First-principles data

Task: estimate the PBEsol+D3(BJ) result for the (112̄0) CdZnSe₂ surface in P3m1 (12.4 Å thick film).
Answer: electron affinity 4.32 eV

Q: What does PBE0@PBE give for the (101̄0) Al₂GaB₃N₃P₃ surface in P31m (14.3 Å thick film)?
A: The electron affinity is 2.91 eV.